Compound, System, Theory, Remark, "log10 of the reverse rate constant in s⁻¹ at 300 °C, per site at unit coverages"
reaction Mo(PhEt)2* + O* → Mo(cyclo[C(CHCH3)CHCHCHCHCH])(PhEt)* + OH* on Mo(321), PhEt: ethylbenzene, harmonic transition-state theory on rev-vdW-DF2, "this method missed its lab check on barriers; close to its periodic image, so may depend on the cell's size; the barrier may be too low, as DFT didn't follow the whole path", 1.8